crystal  space group  theory  remark  E_form [eV/atom]
Cr3FeCo4  Fmm2, no. 42  PET-OMat-S (machine-learned potential)  -  0.03
Ti3CuZn2  P4/mmm  N12  doubtful: it includes the strain energy of another functional's geometry  -0.11
InAuZrTe3  Cmcm  GGA-PBEsol  -  -0.50
ZrAu  P4/nmm, no. 129  r²SCAN  -  -0.61
Co4Fe4Pd3PtNi4  C2/m, no. 12  r²SCAN  -  -0.06
CaBi2O4  R-3m  rev-vdW-DF2  -  -1.84
Ti5C2N3  Immm, no. 71  GGA-PBEsol  -  -1.55
BeHg3Te3S  R3m, no. 160  r²SCAN  -  -0.27
BiSb6As  R3m  SCAN  -  0.03
Ru3OsTe4Se4  C2/m, no. 12  r²SCAN  -  -0.32
CuGeSiP3  Cm, no. 8  GGA-PBEsol  -  -0.17
Ti3Pd2PtGe2Si  Amm2, no. 38  r2SCAN-L  -  -0.70
Mn5BeTe6  Cm  GGA-PBEsol  not the ground state  0.09
TiCu8  I4/mmm, no. 139  r2SCAN+D3(BJ)-ATM  -  0.02
RbBa2TaO5  Immm, no. 71  r²SCAN  -  -2.95
In2GaTe2Se  I4mm, no. 107  GGA-PBEsol  -  -0.29